Q: What does r2SCAN molecular dynamics give for the recoil ejection of GeF from the surface of surface obtained by adding 3.1 HF units per nm² to clean Ge(100) with p(2×2) dimer buckling (GeF group with 3 Ge–Ge bonds to the solid and its Ge at 1.66 Å below the outermost atom, launched as a whole with 6.811 eV along the outward normal, 1.28 nm² surface cell, T = 0 K, single trajectory)?
A: The kinetic energy of the GeF along the normal (at 143.8 fs) is 1.19 eV, the kinetic energy of the GeF along the normal (at 178.3 fs) is 0.93 eV and the kinetic energy of the GeF along the normal (at 215.8 fs) is 0.77 eV.